First-principles data

Task: estimate the r2SCAN+rVV10 result for C12H9ClN4Pt (space group C2/c, monoclinic).
Answer: mean Bader charge on platinum atoms 0.65 e, mean Bader charge on carbon atoms 0.20 e, mean Bader charge on nitrogen atoms -0.84 e, mean Bader charge on hydrogen atoms 0.10 e and mean Bader charge on chlorine atoms -0.67 e

Q: What does r²SCAN give for Cu1 Gd1 Ru1 (space group Imma, orthorhombic)?
A: The mean Bader charge on gadolinium atoms is 1.35 e, the mean Bader charge on ruthenium atoms is -0.91 e and the mean Bader charge on copper atoms is -0.44 e.

Q: What does r²SCAN give for Pd3AuGa (space group P-1)?
A: The mean Bader charge on palladium atoms is -0.16 e, the mean Bader charge on gold atoms is -0.25 e and the mean Bader charge on gallium atoms is 0.73 e.

Task: estimate the r²SCAN result for In1 N1 Ni3 (space group Pm-3m, cubic).
Answer: mean Bader charge on nickel atoms 0.26 e, mean Bader charge on indium atoms 0.46 e and mean Bader charge on nitrogen atoms -1.25 e

Q: What does r²SCAN give for Y3PtAl3Si2 (space group P-62m)?
A: The mean Bader charge on yttrium atoms is 1.57 e, the mean Bader charge on platinum atoms is -3.85 e, the mean Bader charge on aluminum atoms is 1.30 e and the mean Bader charge on silicon atoms is -2.39 e.

Q: What does r²SCAN give for Co1 Ge1 (space group P6_3/mmc, hexagonal)?
A: The mean Bader charge on cobalt atoms is -0.16 e and the mean Bader charge on germanium atoms is 0.16 e.

Task: estimate the r2SCAN+rVV10 result for Cl6 Cs2 Sn1 Sr1 (space group Fm-3m, cubic).
Answer: mean Bader charge on cesium atoms 0.90 e, mean Bader charge on strontium atoms 1.60 e, mean Bader charge on tin atoms 1.37 e and mean Bader charge on chlorine atoms -0.79 e

Task: estimate the r²SCAN result for Al1 La2 Ni16 (space group R3m, rhombohedral).
Answer: mean Bader charge on lanthanum atoms 1.47 e, mean Bader charge on nickel atoms -0.30 e and mean Bader charge on aluminum atoms 1.88 e

Q: What does r²SCAN give for Hf4SnGeN2 (space group P-6m2)?
A: The mean Bader charge on hafnium atoms is 1.56 e, the mean Bader charge on tin atoms is -1.00 e, the mean Bader charge on germanium atoms is -1.24 e and the mean Bader charge on nitrogen atoms is -2.01 e.

Task: estimate the r2SCAN+U result for Fe2 Mg1 O6 Y1 (space group P1, triclinic).
Answer: mean Bader charge on yttrium atoms 2.24 e, mean Bader charge on magnesium atoms 1.77 e, mean Bader charge on iron atoms 1.91 e and mean Bader charge on oxygen atoms -1.31 e

Q: What does r²SCAN give for B2 ScRu?
A: The mean Bader charge on scandium atoms is 1.48 e and the mean Bader charge on ruthenium atoms is -1.48 e.

Task: estimate the r2SCAN+rVV10 result for S3 Se1 Sn1 Sr2 (space group Ama2, orthorhombic).
Answer: mean Bader charge on strontium atoms 1.55 e, mean Bader charge on tin atoms 1.48 e, mean Bader charge on selenium atoms -1.08 e and mean Bader charge on sulfur atoms -1.17 e

Q: What does r2SCAN+rVV10 give for C15H9N3O2 (space group P-1, triclinic)?
A: The mean Bader charge on carbon atoms is 0.35 e, the mean Bader charge on hydrogen atoms is 0.13 e, the mean Bader charge on oxygen atoms is -1.21 e and the mean Bader charge on nitrogen atoms is -1.30 e.

Task: estimate the r²SCAN result for As4 Fe4 Ti3 (space group Pm, monoclinic).
Answer: mean Bader charge on titanium atoms 1.37 e, mean Bader charge on iron atoms 0.17 e and mean Bader charge on arsenic atoms -1.20 e

Q: What does r2SCAN+rVV10 give for C14H14N4 (space group P-1, triclinic)?
A: The mean Bader charge on carbon atoms is 0.30 e, the mean Bader charge on hydrogen atoms is 0.06 e and the mean Bader charge on nitrogen atoms is -1.26 e.

Q: What does r2SCAN+rVV10 give for As1 La4 Se3 (space group Cmmm, orthorhombic)?
A: The mean Bader charge on lanthanum atoms is 1.58 e, the mean Bader charge on arsenic atoms is -1.83 e and the mean Bader charge on selenium atoms is -1.49 e.

Q: What does r2SCAN+rVV10 give for Bi1 La6 S4 (space group Cmcm, orthorhombic)?
A: The mean Bader charge on lanthanum atoms is 1.36 e, the mean Bader charge on bismuth atoms is -1.79 e and the mean Bader charge on sulfur atoms is -1.59 e.

Task: estimate the r2SCAN+rVV10 result for Cr1 Cs1 Te3 Zn1 (space group P2_1/m, monoclinic).
Answer: mean Bader charge on cesium atoms 0.77 e, mean Bader charge on zinc atoms 0.55 e, mean Bader charge on chromium atoms 1.04 e and mean Bader charge on tellurium atoms -0.79 e

Q: What does r²SCAN give for C3 Eu4 I3 Li1 N6 (space group P6_3/mmc, hexagonal)?
A: The mean Bader charge on lithium atoms is 0.90 e, the mean Bader charge on europium atoms is 1.57 e, the mean Bader charge on carbon atoms is 1.69 e, the mean Bader charge on nitrogen atoms is -1.63 e and the mean Bader charge on iodine atoms is -0.82 e.

Q: What does r2SCAN+rVV10 give for C18H22Br4Hg2S2 (space group P-1, triclinic)?
A: The mean Bader charge on mercury atoms is 0.68 e, the mean Bader charge on carbon atoms is -0.04 e, the mean Bader charge on hydrogen atoms is 0.05 e, the mean Bader charge on sulfur atoms is 0.05 e and the mean Bader charge on bromine atoms is -0.48 e.

Task: estimate the r²SCAN result for γ-Mg2GeO4.
Answer: mean Bader charge on magnesium atoms 1.75 e, mean Bader charge on germanium atoms 2.46 e and mean Bader charge on oxygen atoms -1.49 e

Q: What does r²SCAN give for Ba1 Hf4 N6 (space group Cmcm, orthorhombic)?
A: The mean Bader charge on barium atoms is 1.40 e, the mean Bader charge on hafnium atoms is 2.36 e and the mean Bader charge on nitrogen atoms is -1.81 e.

Q: What does r²SCAN give for N2 P1 S1 Ti4 (space group P-6m2, hexagonal)?
A: The mean Bader charge on titanium atoms is 1.62 e, the mean Bader charge on phosphorus atoms is -1.37 e, the mean Bader charge on nitrogen atoms is -1.88 e and the mean Bader charge on sulfur atoms is -1.33 e.

Task: estimate the r2SCAN+U+rVV10 result for Br6 Ca1 Mn1 Rb2 (space group R-3, rhombohedral).
Answer: mean Bader charge on rubidium atoms 0.87 e, mean Bader charge on calcium atoms 1.55 e, mean Bader charge on manganese atoms 1.38 e and mean Bader charge on bromine atoms -0.78 e

Q: What does r²SCAN give for CaYIn2 (space group P4/mmm)?
A: The mean Bader charge on calcium atoms is 1.29 e, the mean Bader charge on yttrium atoms is 1.46 e and the mean Bader charge on indium atoms is -1.38 e.

Task: estimate the r²SCAN result for N2 Sc2 Zr1 (space group Immm, orthorhombic).
Answer: mean Bader charge on scandium atoms 1.56 e, mean Bader charge on zirconium atoms 0.92 e and mean Bader charge on nitrogen atoms -2.02 e

Q: What does r²SCAN give for Ag1 Cu2 Na1 Se2 (space group P-3m1, trigonal)?
A: The mean Bader charge on sodium atoms is 0.86 e, the mean Bader charge on silver atoms is 0.28 e, the mean Bader charge on copper atoms is 0.31 e and the mean Bader charge on selenium atoms is -0.88 e.

Task: estimate the r2SCAN+rVV10 result for Se6 Sn1 Tl2 U2 (space group C2/m, monoclinic).
Answer: mean Bader charge on thallium atoms 0.58 e, mean Bader charge on uranium atoms 1.93 e, mean Bader charge on tin atoms 0.95 e and mean Bader charge on selenium atoms -1.00 e

Q: What does r²SCAN give for Au2 Ge4 Hf1 Zr1 (space group P4mm, tetragonal)?
A: The mean Bader charge on hafnium atoms is 1.59 e, the mean Bader charge on zirconium atoms is 1.54 e, the mean Bader charge on gold atoms is -0.52 e and the mean Bader charge on germanium atoms is -0.52 e.

Q: What does r²SCAN give for Ba1 Sr2 (space group Cmcm, orthorhombic)?
A: The mean Bader charge on barium atoms is 0.32 e.

Task: estimate the r²SCAN result for B1 Pd2 Ru1 Y1 (space group P4/mmm, tetragonal).
Answer: mean Bader charge on yttrium atoms 1.77 e, mean Bader charge on ruthenium atoms -0.53 e, mean Bader charge on palladium atoms -0.58 e and mean Bader charge on boron atoms -0.09 e

Q: What does r²SCAN give for La2PdPt6B (space group R-3m)?
A: The mean Bader charge on lanthanum atoms is 1.70 e, the mean Bader charge on palladium atoms is -0.35 e, the mean Bader charge on platinum atoms is -0.57 e and the mean Bader charge on boron atoms is 0.38 e.